Computed values

Ru₂NbAl (Fm3̄m) by r²SCAN+rVV10 -> net magnetic moment 0.0 μB/atom
double perovskite Ba₂MgMoO₆ by DFT (r2SCAN) -> formation energy -2.9 eV/atom
rocksalt yttrium monobismuthide (110) surface (Fm3̄m) by DFT (r2SCAN) -> adsorption energy of whole H2 in r2SCAN -0.21 eV
Ra₂Ta₂O₇ (Cmcm) by hybrid DFT (HSE06) -> net magnetic moment 0.0 μB/atom
NiIr₃Si₂ (P2₁/m) by DFT (r2SCAN) -> mean energy of a set of vacancies 0.86 eV
Cd₂SnSiP₄ (I4̄), antimony atom occupying a tin lattice site by r²SCAN, against HSE06's band edges -> defect's donor level, below the conduction-band bottom 0.56 eV, defect's acceptor level, above the valence-band top 1.78 eV, defect's deepest level, from the nearer band edge 0.56 eV
scheelite-type silver pertechnetate (101) surface by DFT (r2SCAN) -> surface energy 0.3 J/m2
La₃Pt₂Zn₃ (Cmcm), neutral zinc monovacancy, Zn-rich by DFT (r2SCAN) -> formation energy 0.9 eV
CuZn₂InSe₄ (I4̄2m), neutral selenium monovacancy by DFT (r2SCAN) -> change of the net moment by a vacancy 0.00 μB
Cd₃BeTe₄ (I4̄2m), elements: metals by hybrid DFT (HSE06) -> energy of the cheapest swap of two unlike atoms 0.26 eV
CuGe₂P₃ (010) surface (Cc) by r²SCAN+rVV10 -> semilocal electron affinity 4.61 eV, semilocal ionisation energy 4.80 eV
SmMoO4Cl (C2/m), (001) surface by band alignment in G0W0 (on r²SCAN's bands) (remark: 4f levels left out) -> ionisation energy by G0W0 9.91 eV, electron affinity by G0W0 4.35 eV, margin for making hydrogen at pH 7 by G0W0 -0.33 eV, margin for making oxygen at pH 7 by G0W0 4.65 eV, limiting margin for splitting neutral water by G0W0 at the most stable face -0.33 eV
LaRu₃B₂ (P6/mmm) by DFT (r2SCAN) -> shear modulus 103 GPa, Young's modulus 268 GPa
LiZr₂N₃ (Cmcm), neutral nitrogen monovacancy by DFT (r2SCAN) -> change of the net moment by a vacancy 0.00 μB
ordered Mg₀.₂₅Cd₀.₇₅Te (Amm2), silver in an interstitial position by r²SCAN+rVV10 -> volume that one added Ag atom takes up 17.7 Å³, change of the cell's net moment with one Ag atom added 0.00 μB
Ba₂CuScO₄ (P4/mmm) by hybrid DFT (HSE06) -> calculated least direct gap 3.53 eV, calculated band gap with spin-orbit coupling 3.40 eV
Sc₃Ge₄ (Cmcm) by DFT (r2SCAN) -> elongation of the equilibrium shape 1.02, flatness of the equilibrium shape 1, share of the equilibrium shape on its main form of face 23 %, mean surface energy of the equilibrium shape 1.047 J/m², formation energy of a 5 nm particle -0.584 eV per atom, sphericity of the equilibrium shape 0.95
Ta₃Ge₂ (P4/mbm) by DFT (r2SCAN) -> formation energy -0.3 eV/atom
Ba₅ScO₆ (130) surface (C2/m) by DFT (r2SCAN) (remark: perhaps lowered by a distortion) -> surface energy 0.4 J/m2
LaCoN3 (C2/m) by r²SCAN+rVV10 -> formation energy -0.6 eV/atom
CdGaSbSe (R3m), carriers: holes by HSE06 with spin-orbit coupling where it matters, averaged at 300 K, over all directions -> mean hole mass in HSE06 0.17 mₑ
MgMn6Sn6 (P6/mmm) by DFT (r2SCAN) -> bulk modulus 63 GPa
HgIn₂O₄ (Fd3̄m) by G0W0@r²SCAN -> calculated band gap by G0W0 1.74 eV
Zr2TlN (P63/mmc) by DFT (r2SCAN) -> energy of the cheapest swap of two unlike atoms 4.08 eV